Calculated properties

Compound, Space group, Theory, Result
CsBaF3, "R3c, #161", r²SCAN+rVV10, volume 24.2 Å^3/atom
CaRhGe, "Pnma, #62", r2SCAN, theoretical band gap E_g 0.00 eV
BaAu2P4, Fddd, DD-r²SCANH with spin-orbit coupling, DD-r2SCANH minimum direct gap minus fundamental gap 0.39 eV
GdGaAl, "P-6m2, #187", r2SCAN, modulus of rigidity (G) 54 GPa; elastic modulus 129 GPa
orthorhombic EuScO3, -, PBEsol, energy to promote an f electron to empty band states (Hubbard-I limit) 8.5 eV
La2O2(CN2), "P-3m1, #164", PBE, density ρ 4.94 g/cm³; E_compound − E_competing phases -81 meV/atom; energy of cohesion 6.85 eV/atom
LiCuO2, "C2/m, #12", PBE, density ρ 4.33 g/cm³; E_compound − E_competing phases -22 meV/atom; energy of cohesion 3.93 eV/atom
K3WN3, C2/m, r2SCAN, density ρ 4.01 g/cm³; E_compound − E_competing phases 74 meV/atom; energy of cohesion 4.07 eV/atom